Computed values

crystal, space group, theory, result
CaMgCuGe2, I-4m2, r2SCAN meta-GGA, Bader volume averaged over Ca sites 14.3 Å^3; Bader volume averaged over Mg sites 6.1 Å^3; Bader volume averaged over Cu sites 18.6 Å^3; Bader volume averaged over Ge sites 28.7 Å^3
scandium chromium boride ScCr2B6, #191, r2SCAN meta-GGA, Bader volume averaged over Sc sites 8.3 Å^3; Bader volume averaged over Cr sites 9.0 Å^3; Bader volume averaged over B sites 8.2 Å^3